Calculated properties

Compound & Space group & Case & Method & Remark & Result \\
\hline
WAg12 & Im-3, No. 204 & - & HSE & doubtful: it includes the strain energy of another functional's geometry & ΔH_f 0.41 eV per atom \\
ZrTeFI & R3m, No. 160 & cell parameters taken from ZrTeHI & rVV10 & - & bulk modulus B 62 GPa \\
Co3Pd & Pmmn, No. 59 & - & HSEsol & - & theoretical VBM–CBM gap 0.00 eV \\
Zr2Fe2GeSb & I-42d, No. 122 & FM spin arrangement & v2-sregTM & - & net spin moment 0.50 μB/atom \\
BaYAlO4 & I4mm, No. 107 & - & GGA-PBEsol & - & Hill shear modulus 74.55 GPa; Young's modulus E in the Hill approximation 186.1 GPa; elastic tensor component C11 237.7 GPa; elastic tensor component C12 113.3 GPa; elastic tensor component C13 77.55 GPa \\
AgCuAl2S4 & I-42m & +0.5% biaxial strain in the (001) plane & r²SCAN & - & reciprocal of the direction-averaged inverse hole effective mass 0.710 m_e; E_strain 0.263 meV atom⁻¹; mean in-plane stress (negative in compression) 0.457 GPa \\
Hf4CoNi3Ge4 & I-42m & -2% biaxial strain in the (001) plane & PET-OMat-S (machine-learned potential) & - & E_strain 7.667 meV atom⁻¹; mean in-plane stress (negative in compression) -3.992 GPa \\
Na3VTe4 & I-43m & - & GW (G0W0@r2SCAN) & - & theoretical minimum direct energy gap 1.111 eV \\
TiPt2CoGe2 & P-6m2, No. 187 & - & MACE-MPA-0 (machine-learned potential) & - & elastic tensor component C11 142.2 GPa; elastic tensor component C12 275.1 GPa; elastic tensor component C13 115.8 GPa; elastic tensor component C33 349.1 GPa; elastic tensor component C44 11.74 GPa \\
Sb6SeS5 & P1, No. 1 & under an applied pressure of 1 GPa & LDA & - & density of states within about 0.4 eV of the Fermi energy 0.154 states/eV per atom \\
V2Ni3Pd3 & Fmmm, No. 69 & - & WC & doubtful: it includes the strain energy of another functional's geometry & ΔH_f -0.14 eV per atom \\
B2GaAl2N5 & I-4m2, No. 119 & - & PET-OMat-S+D3(BJ) (machine-learned potential) & - & elastic tensor component C44 177.7 GPa; ν (Hill average) 0.232; empirical Vickers hardness estimate 24.01 GPa; polycrystalline P-wave velocity 10.50 km s⁻¹; transverse wave speed c_T in a polycrystalline solid 6.200 km s⁻¹; Debye temperature from elastic constants 996.4 K \\
NaScTe2 & P6_3/mmc, No. 194 & - & mTASK & - & electron band mass 0.62 m_e \\
C6H4ClNO & P21 & - & DD-PBE0 & - & theoretical VBM–CBM gap 2.69 eV \\
V2Ru3Ir3 & R-3m & +5.4% shear strain between [0001] and [11-20] & HSE12s & - & theoretical VBM–CBM gap 0.00 eV \\
CaPb2O5 & P-1, No. 2 & - & GGA-PBEsol & - & median photon energy hν for optical transitions 4.255 eV \\